Computed values

According to DFT (PBE), Ag<sub>2</sub>Tl<sub>2</sub>AsCl (space group No. 31) ([001] axis strained uniaxially by -1%) has a cell parameter a of 4.606 Å, a cell length b of 9.225 Å, a unit-cell parameter c of 8.208 Å, a density ρ of 6.997 g cm⁻³, an average nearest-neighbor distance of 2.684 Å and a shortest Ag–X distance (X in the first shell) of 2.433 Å.